Computed values

Within r²SCAN, monoclinic ordered Hf₀.₅Ti₀.₅Si (space group P2₁/m) is found to have a density of states within about 0.2 eV of the Fermi energy of 0.241 states/eV per atom.

A (100) slab of monoclinic intermetallic Mn₂Fe₂Co (space group C2/m) (5.7 Å thick film) was studied in PBEsol, where its density of states within about 0.2 eV of the Fermi energy equals 1.372 states/eV per atom, its spin polarization P close to the Fermi level equals 22.39 % and its largest local magnetic moment (spin contribution) equals 2.857 μ_B.

Within PBE+D3(BJ), monoclinic ordered Ta₀.₅Nb₀.₅S₂ (space group P2/m) is found to have a density of states within about 0.2 eV of the Fermi energy of 0.511 states/eV per atom.

Within PBE, a (11-20) slab of hexagonal intermetallic MoRh (space group P-6m2) (6.9 Å thick film) is found to have a density of states within about 0.2 eV of the Fermi energy of 1.232 states/eV per atom.

Within LDA, the (110) surface of LiBi (space group P4/mmm) (9.4 Å film) (remark: doubtful) is found to have a density of states within about 0.2 eV of the Fermi energy of 0.464 states/eV per atom.

Within PBEsol, tetragonal ordered Cd₀.₅Zn₀.₅O (space group P4/mmm) is found to have a density of states within about 0.2 eV of the Fermi energy of 0.045 states/eV per atom.

A (110) slab of β1-NiZn (7.7 Å thick film) was studied in PBE, where its density of states within about 0.2 eV of the Fermi energy equals 0.484 states/eV per atom.

Within AM05, a (110) slab of cubic cobalt monogermanide (space group Pm-3m) (10.2 Å thick film) is found to have a density of states within about 0.2 eV of the Fermi energy of 0.732 states/eV per atom, a spin polarization P close to the Fermi level of -1.53 % and a largest local magnetic moment (spin contribution) of 0.546 μ_B.

Within PBEsol, a (001) slab of orthorhombic nickel monosilicide (space group Pmmn) (9.4 Å thick film) is found to have a density of states within about 0.2 eV of the Fermi energy of 0.461 states/eV per atom.

A two-dimensional (2D) nanosheet of 1T-titanium(IV) telluride (layer count 1) was studied in PBE+D3(BJ), where its density of states within about 0.2 eV of the Fermi energy equals 0.493 states/eV per atom.

The (11-20) surface of NaHg2 (space group P6/mmm) (10.3 Å film) was studied in PBE, where its density of states within about 0.2 eV of the Fermi energy equals 0.392 states/eV per atom.

orthorhombic molybdenum tetraboride (space group Immm) was studied in rev-vdW-DF2, where its density of states within about 0.2 eV of the Fermi energy equals 0.084 states/eV per atom.

Within PBE, a two-dimensional (2D) nanosheet of 1T-platinum(IV) selenide (space group P-3m1) (5L) is found to have a density of states within about 0.2 eV of the Fermi energy of 0.187 states/eV per atom.

A (10-10) thin film of manganese monoantimonide (thickness ≈ 10 Å, P substituted for the outermost Sb) was studied in PBEsol, where its density of states within about 0.2 eV of the Fermi energy equals 0.667 states/eV per atom, its spin polarization P close to the Fermi level equals 3.00 % and its largest local magnetic moment (spin contribution) equals 2.992 μ_B.

Within PBEsol, the (010) surface of TiVSi4 (space group Amm2) (5.2 Å film) is found to have a density of states within about 0.2 eV of the Fermi energy of 0.730 states/eV per atom.

Within RPBE, tetragonal intermetallic RuNiAl₂ (space group P4/mmm) is found to have a density of states within about 0.2 eV of the Fermi energy of 0.349 states/eV per atom and a ⟨v_F⟩ of 5.306 10⁵ m/s.